DFT results

DFT-HSE06 predicts that Li$_2$Sc$_3$Cr$_3$O$_6$(CO$_3$)$_4$ (P$\bar{1}$) (remark: the magnetic order is undecided) has a magnetic moment of 0.00 μB per atom.
r2SCAN+rVV10 predicts that Nb$_4$Mn$_4$Fe$_9$Os$_3$Ge$_4$ (R3) has a magnetic moment of 1.35 μB per atom.
r2SCAN+D4 gives LiZn$_3$Sb$_5$ (P$\bar{4}$3m) a magnetic moment of 0.00 μB per atom.
r2SCAN+U gives orthorhombic Li$_2$NiO$_2$ a magnetic moment of 0.00 μB per atom.
DFT-r2SCAN gives FePdPt$_2$ (P4/mmm) a magnetic moment of 0.00 μB per atom.
r2SCAN+rVV10 gives MnTiTe$_2$ (C2/m) a magnetic moment of 0.47 μB per atom.
DFT-r2SCAN predicts that Y4Zn3In (R-3m) has a magnetic moment of 0.00 μB per atom.
DFT-r2SCAN gives Cd$_3$CoFeCr$_7$S$_{16}$ (P6$_3$mc) a magnetic moment of 0.00 μB per atom.
DFT-r2SCAN predicts that iron digermanide (C2/m) has a magnetic moment of 0.00 μB per atom.
DFT-r2SCAN predicts that La$_2$PtO$_5$ (C2/m) has a magnetic moment of 0.00 μB per atom.
r2SCAN+rVV10 predicts that Bi$_2$PoTe$_2$ (R$\bar{3}$m) has a magnetic moment of 0.00 μB per atom.
r2SCAN+rVV10 predicts that Cu$_5$AlO$_3$S (P4mm) has a magnetic moment of 0.00 μB per atom.
r2SCAN+rVV10 gives Cu3Si (Pmmn) a magnetic moment of 0.00 μB per atom.
DFT-r2SCAN gives Bi2O3 (P63mc) a magnetic moment of 0.00 μB per atom.
r2SCAN+rVV10 predicts that W3RhP2 (R-3m) has a magnetic moment of 0.00 μB per atom.
r2SCAN+U gives Ni2SiO5 (C2/m) a magnetic moment of 0.06 μB per atom.